crystal & case & functional & remark & C_Q(¹⁷O) [MHz] & quadrupolar asymmetry \\
\hline
amorphous InGaZnO4 (cooled at 270 K/ps) & O atom (bonded to 1 In and 3 Zn at 1.88 to 2.16 Å), defect-free, quenched sample 4 & r2SCAN & such values missed their lab check; a learned potential made the glass & 2.40 & 0.39 \\